First-principles data

Crystal	Space group	Theory	States at the Fermi level [per eV per atom]
Cu1 Zn2	C2/m	r2SCAN	0.24
TiPdCu	Pnma	r2SCAN	0.44